DFT results

Task: estimate the PBEsol result for TaHfW2 (Fm-3m) (remark: without LO-TO splitting).
Answer: highest phonon wavenumber at q = 0 (without LO–TO splitting) 181 1/cm

Q: What does PBEsol+DMFT give for Ba2CuFeO3S (P4/nmm) (-2.4% biaxial strain in the (100) plane)?
A: The calculated Eg is 2.25 eV.

Q: What does r²SCAN give for cubic NaTaO3 (Pm-3m)?
A: The Voigt-Reuss-Hill Poisson ratio ν_VRH is 0.260, the polycrystalline longitudinal sound velocity is 7.421 km/s, the polycrystalline transverse sound velocity is 4.226 km/s and the Debye temperature from elastic constants is 606.2 K.

Task: estimate the r²SCAN result for Ti5Co4Ag (P4/mmm) (+0.5% uniaxial strain along [110]).
Answer: calculated Eg 0.00 eV